At the HSE level, Er2C2Te (space group C2/m) (remark: 4f levels left out) shows a theoretical energy gap of 0.00 eV.

At the HSE level, Sc16RuMo7O48 (space group Fmmm) shows a theoretical energy gap of 1.30 eV.

According to r2SCAN+rVV10, InP3O9 (space group Cc) has a theoretical energy gap of 5.38 eV. When InP3O9 (phase not stated) is measured, the band gap is 5.6 eV.

At the r²SCAN level, rutile PbO2 shows a theoretical energy gap of 0.00 eV. Experiment gives PbO2 (P42/mnm) an optical gap of 1.7 eV (β).

According to HSE, Cu2BeSiS4 (space group I-4) has a theoretical energy gap of 2.99 eV.

At the GW (G0W0@r2SCAN) level, monoclinic Ga2Se3 (start: r²SCAN) shows a theoretical energy gap of 2.45 eV. When it is measured, the band gap is 2.04 eV (β, 77 K, indirect, electroabsorption).

At the DD-RSH-CAM with spin-orbit coupling level, Na2CdS2 (space group P3m1) shows a theoretical energy gap of 2.78 eV.

According to r²SCAN, Sr2Pd7 (space group R-3m) has a theoretical energy gap of 0.00 eV.

At the G0W0 with spin-orbit coupling level, MgZrN2 (space group I4_1/amd) shows a theoretical energy gap of 1.64 eV.

At the r2SCAN+rVV10 level, HgBeSe2 (space group Pna2_1) shows a theoretical energy gap of 1.44 eV.

According to HSE, spinel CdIn2O4 has a theoretical energy gap of 2.54 eV.

According to an optimally tuned hybrid with spin-orbit coupling, Sr3WN4 (space group Pmn21) has a theoretical energy gap of 3.43 eV.

According to r²SCAN, Ag8Pd(BC4N4)7(CN)4 (space group P1) has a theoretical energy gap of 0.00 eV.

At the HSE level, ZnBe26Se27 (space group F-43m) shows a theoretical energy gap of 3.49 eV.

At the HSE06+D3 level, CaBi2Te4 (space group R-3m) shows a theoretical energy gap of 1.09 eV.

At the r2SCAN+rVV10 level, Bi24TcAs7S48 (space group P1) shows a theoretical energy gap of 0.55 eV.

According to HSE, SrLa2O4 (space group Fd-3m) has a theoretical energy gap of 5.14 eV.

According to DD-RSH-CAM with spin-orbit coupling, chalcopyrite CdSnP2 (space group I-42d) has a theoretical energy gap of 1.22 eV. When it is measured, the band gap is 1.17 eV (chalcopyrite, 298 K, direct).

According to HSE, HgBe26Se27 (space group F-43m) has a theoretical energy gap of 3.37 eV.

At the B3LYP level, ordered BaSr0.875Ca0.125BiInO6 (space group P1) shows a theoretical energy gap of 2.06 eV.

According to HSE, PbCuAsS3 (space group Pmn21) has a theoretical energy gap of 1.70 eV. Measurements on PbCuAsS3 (Pmn21) find a band gap of 1.33 eV (295 K).

According to DD-RSH-CAM with spin-orbit coupling, ordered SrSe0.5S0.5 (space group R-3m) has a theoretical energy gap of 3.82 eV.

At the r2SCAN+rVV10 level, ordered Mg0.5Zn0.5S (space group Pna2_1) shows a theoretical energy gap of 3.48 eV.

According to GW (G0W0@r2SCAN), Al4TiO8 (space group C2/m) (start: r²SCAN) has a theoretical energy gap of 5.19 eV.

At the HSE level, AgAuO2 (space group P2_1/c) shows a theoretical energy gap of 1.87 eV.

At the r²SCAN level, TaMnGe (space group P-62m) shows a theoretical energy gap of 0.00 eV.

According to HSE, LaCu3Se3 (space group P-31m) has a theoretical energy gap of 1.84 eV.

According to HSE, ScOsP (space group R3) has a theoretical energy gap of 0.00 eV.

According to HSE, AlS (space group R3m) has a theoretical energy gap of 2.20 eV.

According to HSE, In31CrTe16S32 (space group Cm) has a theoretical energy gap of 1.70 eV.

At the r2SCAN+rVV10 level, Sc6O (space group R-3) shows a theoretical energy gap of 0.00 eV.

At the an optimally tuned hybrid with spin-orbit coupling level, α-NaFeO2-type SrHfN2 shows a theoretical energy gap of 1.04 eV.